| Crystal | Space group | Case | experiment | Functional | Remark | Result |
|---|---|---|---|---|---|---|
| NaSi2As2 | C2/m | - | - | r2SCAN | - | bulk modulus 46 GPa |
| CaUF6 | Pmma | - | - | HSE06 | - | theoretical least direct gap 3.49 eV |
| LiSi2BO6 | C2/c | - | - | r2SCAN+rVV10 | - | theoretical band gap 6.27 eV |
| Cs2NiI4 | Cmcm | - | - | r2SCAN+rVV10 fit to orders, Monte Carlo | - | Néel temperature by the fit to orders 31 K |
| MgTiTeCl3 | P3m1 | - | - | r2SCAN+U+rVV10 | the magnetic order is undecided | largest atomic moment 0.93 μB; magnetisation 0.08 T; lead of parallel spins over the best other order 0.0 meV per magnetic atom |
| copper cobalt tin selenide | I-42m | - | - | r2SCAN+rVV10 | - | largest atomic moment 2.26 μB; magnetisation 0.00 T; lead of parallel spins over the best other order -28 meV per magnetic atom |
| ZnGaAl6 | Fm-3m | - | - | r2SCAN | - | density 3.89 g/cm³; energy above competing phases 49 meV/atom; cohesive energy 3.18 eV/atom; states at Fermi level 0.30 per eV per atom |
| KAu3S2 | P-3m1 | - | - | HSEsol | - | formation energy -0.45 eV per atom |
| NaCo2S2 | P-3m1 | - | - | r2SCAN | - | largest atomic moment 1.92 μB; magnetisation 0.00 T; size of the spin polarisation at Fermi level 0.0 %; lead of parallel spins over the best other order -15 meV per magnetic atom |
| NiCu2Zn | I-4m2 | - | - | r2SCAN | - | density 9.05 g/cm³; energy above competing phases 27 meV/atom; cohesive energy 3.58 eV/atom; states at Fermi level 0.30 per eV per atom |
| CsInO2 | R-3m | - | - | DD-r2SCANH with spin-orbit coupling | - | theoretical band gap 4.59 eV |
| NbSnSb | Fmmm | - | - | r2SCAN | - | volume 22.1 Å³ per atom |
| La4O4(O2)F2 | Cmm2 | - | - | r2SCAN | - | energy above competing phases 101 meV/atom |
| KCr5S8 | C2/m | - | - | PBE | - | net magnetic moment 0.21 μB per atom |
| CuFeCl4 | P-42c | - | - | a study of an altermagnet's splitting in HSE06 (with r2SCAN+U+rVV10's k-mesh correction) | from a coarse k-mesh | mean altermagnetic splitting in HSE06 0.044 eV |
| Ta4Os3Cu | Im-3m | - | - | PBE | - | formation energy -0.15 eV per atom |
| Cs2AlTaO5 | P4/nmm | - | - | r2SCAN | - | volume 17.5 Å³ per atom |
| KSrRuO4 | P4/nmm | - | - | r2SCAN+rVV10 | - | largest atomic moment 1.28 μB; magnetisation 0.00 T; lead of parallel spins over the best other order -95 meV per magnetic atom |
| VWC2 | P63/mmc | - | - | PBE | - | formation energy -0.17 eV per atom |
| LuPaOs2 | Fm-3m | no spin | - | r2SCAN | - | density 16.66 g/cm³; cohesive energy 7.05 eV/atom; states at Fermi level 0.782 per eV per atom |
| Fr2NaLuCl6 | Fm-3m | - | - | r2SCAN+rVV10 | - | net magnetic moment 0.00 μB per atom |
| antimony sulfide | I-43d | - | Sb2S3 (Pnma): smallest direct gap 1.72 eV (single crystal, optical absorption) | HSE06 | - | theoretical least direct gap 2.67 eV |
| CsAu2Bi | P4/nmm | - | - | r2SCAN+rVV10 | - | net magnetic moment 0.00 μB per atom |
| ErIr2Si | R-3m | - | - | PBE | 4f moments left out | net magnetic moment 0.00 μB per atom |